DFT results

Crystal & Case & Functional & Remark & 2D density of N(film)···Pt(electrode) close contacts [per nm²] & Minimum distance between N in the film and Pt in the electrode [Å] & Average N(film)–Pt(electrode) bond length [Å] & 2D density of Sc(film)···Pt(electrode) close contacts [per nm²] & Minimum distance between Sc in the film and Pt in the electrode [Å] & Average Sc(film)–Pt(electrode) bond length [Å] \\
\hline
wurtzite Al0.67Sc0.33N(0001) capacitor with short-circuited Pt(111) electrodes & 8 cation planes thick, ordered alloy with zigzag chains of the rarer cation, fcc Pt strained to fit the film, abrupt single-domain model, with Mo in place of the metal of the electrode's first plane at its top interface, polarized toward the top interface, at the interface that the polarization points away from & r2SCAN+rVV10 & not checked against measurements; an electrode reconstructed & 10.9 & 2.09 & 2.12 & 14.5 & 2.65 & 3.31 \\